DFT results

formula & symmetry & theory & hole effective mass m$_{h}$* at 23° from the b* axis [m0] & hole mass along an axis tilted 25° from [10−1] [m0] & hole mass along an axis tilted 8° from [011] [m0] \\
\hline
PbPd$_{2}$Pa$_{2}$S$_{6}$ & P-1, no. 2 & r²SCAN & 0.47 & 2.6 & 12 \\